Q: What does AFQMC on cohesion (with the RPA's size correction) give for monoclinic Rb2AsS3 in C2/m, no. 12?
A: The cohesive energy by AFQMC is 3.21 eV per atom and the share of the cohesive energy that comes from correlation is 45 %.

Task: estimate the AFQMC on cohesion (with the RPA's size correction) result for Ca4Bi2O in I4/mmm.
Answer: cohesive energy by AFQMC 3.82 eV per atom and share of the cohesive energy that comes from correlation 39 %

Q: What does AFQMC on cohesion (with the RPA's size correction) give for LiAsTeO6 in P-31c?
A: The cohesive energy by AFQMC is 4.02 eV per atom and the share of the cohesive energy that comes from correlation is 59 %.

Q: What does AFQMC on cohesion (with the RPA's size correction) give for Ruddlesden–Popper Sr3Ti2O7 in I4/mmm?
A: The cohesive energy by AFQMC is 6.094 eV per atom and the share of the cohesive energy that comes from correlation is 37 %.

Task: estimate the AFQMC on cohesion (with the RPA's size correction) result for tetragonal LiAl5S8 (lithium aluminum sulfide) in P-42m, no. 111.
Answer: cohesive energy by AFQMC 4.47 eV per atom and share of the cohesive energy that comes from correlation 32.2 %

Q: What does AFQMC on cohesion (with the RPA's size correction) give for rock-salt barium oxide in Fm-3m, no. 225?
A: The cohesive energy by AFQMC is 5.12 eV per atom and the share of the cohesive energy that comes from correlation is 40.3 %.
As measured, BaO (Fm-3m) has a cohesive energy of 5.12 eV per atom (atomization enthalpy at 298 K, from measured heats, thermochemical cycle).

Task: estimate the AFQMC on cohesion (with the RPA's size correction) result for defect chalcopyrite HgGa2Se4 in I-4.
Answer: cohesive energy by AFQMC 3.02 eV per atom and share of the cohesive energy that comes from correlation 47 %

Q: What does AFQMC on cohesion (with the RPA's size correction) give for monoclinic KLiBeO2 (potassium lithium beryllium oxide) in C2/c, no. 15?
A: The cohesive energy by AFQMC is 4.551 eV per atom and the share of the cohesive energy that comes from correlation is 33 %.